DFT results

beta-Si₃N₄ (P6₃/m, hexagonal), S_N center, 2c (on the threefold axis) N site, charge -1, no free-carrier scattering, 1e20 defects/cm³, averaged over directions
functional: HSE06 (partly with r²SCAN force constants) + T-matrix and Boltzmann transport
remark: the same calculation in r2SCAN missed its lab check on dopants that give free carriers; the defect's scattering is probably a little low; this method makes the pure crystal's conductivity far too high
added thermal resistivity at 300 K: 4.9 m K/kW